We ran sX-LDA on a (010) film of Sr₂Zn₃O₅ (ca. 8 Å thick, in the ordered crystal's own setting, outermost Zn sites occupied by Cd) and found that its calculated smallest direct gap is 2.625 eV.
We ran DFT-HSE06 on a (112̄0)-oriented surface of rhombohedral RbBrF₆ (R3̄m) (3.9-Å-thick slab) and found that its calculated smallest direct gap is 5.206 eV.
We ran DFT-HSE06 on triclinic Cs₂Hg₃Ge₂S₈ (P1̄) and found that its calculated smallest direct gap is 2.950 eV.
When monoclinic Cs₂Ge₃Te₅ (C2/m) is calculated with DFT-HSE06, the calculated smallest direct gap is 0.429 eV.
We ran mBEEF on a (010) film of CaZrO₃ (ca. 10 Å thick, in the ordered crystal's own setting, outermost Ca sites occupied by Mg) and found that its calculated smallest direct gap is 3.129 eV.
We ran DFT-r2SCAN on CsTeSe3 (P21/c) and found that its calculated smallest direct gap is 1.299 eV.
When tetragonal Li₄UO₅ (I4/m) is calculated with sX-LDA, the calculated smallest direct gap is 3.841 eV.
When a (010)-oriented surface of orthorhombic MgTe₂ (Pnnm) (14.1-Å-thick slab) is calculated with HISS+SOC, the calculated smallest direct gap is 1.689 eV.
When a (001)-oriented surface of orthorhombic ordered Cs₀.₅Li₀.₅I (Immm) (8.6-Å-thick slab) is calculated with DFT-HSE06, the calculated smallest direct gap is 4.483 eV.
When tetragonal Pb₃SnSe₄ (I4/mmm) is calculated with HISS, the calculated smallest direct gap is 0.283 eV.
When the (010) surface of HgZn4S3Te2 (Cm) (4.1 Å film) is calculated with HISS, the calculated smallest direct gap is 3.508 eV.
We ran DFT-PBEsol on a (100)-oriented surface of tetragonal ordered Cd₀.₂Zn₀.₈S₀.₆Se₀.₄ (I4̄m2) (5.9-Å-thick slab) and found that its calculated smallest direct gap is 1.636 eV.
When a (10-10) film of CdSe (ca. 11 Å thick, outermost selenium exchanged for tellurium) is calculated with HSE06@PBE, the calculated smallest direct gap is 1.464 eV.
We ran DFT (LDA) on tetragonal CaHI (P4/nmm) (remark: doubtful: the result may owe much to the strain of another method's geometry) and found that its calculated smallest direct gap is 3.375 eV.
We ran HSE03+SOC on a (001)-oriented surface of perovskite YGaO₃ (7.9-Å-thick slab) and found that its calculated smallest direct gap is 4.116 eV.
When the (110) surface of LiSb3O4Cl2 (Amm2) (5.6 Å film) is calculated with r²SCAN+rVV10 (remark: doubtful: the cell's symmetry or starting geometry may have kept it from a lower structure), the calculated smallest direct gap is 2.535 eV.
We ran DFT-HSE06 on a (100)-oriented surface of orthorhombic ordered Mg₀.₂Cd₀.₄Hg₀.₄S (Imm2) (8.2-Å-thick slab) and found that its calculated smallest direct gap is 2.126 eV.
We ran DFT-PBEsol on a (100)-oriented surface of orthorhombic ordered Hg₀.₂Zn₀.₈Te (Imm2) (4.3-Å-thick slab) and found that its calculated smallest direct gap is 2.021 eV.
When a (001) film of YAgS₂ (ca. 12 Å thick, in the ordered crystal's own setting, outermost S sites occupied by Se) is calculated with DFT-HSE06, the calculated smallest direct gap is 2.846 eV.
When monoclinic Ba₃Si₂As₄ (C2/c) is calculated with DFT-r2SCAN, the calculated smallest direct gap is 1.147 eV.
When a (010)-oriented surface of monoclinic Mg₂TaN₃ (C2/m) (13.9-Å-thick slab) is calculated with DFT-HSE06, the calculated smallest direct gap is 1.168 eV.
We ran GAM on a (010)-oriented surface of monoclinic Yb₂OS₂ (P2₁/c) (13.4-Å-thick slab) (remark: 4f levels left out) and found that its calculated smallest direct gap is 2.542 eV.
We ran optPBE-vdW on rhombohedral NaAcPo₂ (R3̄m) and found that its calculated smallest direct gap is 1.780 eV.
When a (010)-oriented surface of orthorhombic La₂SnO₅ (Pbam) (9.7-Å-thick slab) is calculated with DFT-HSE06, the calculated smallest direct gap is 3.801 eV.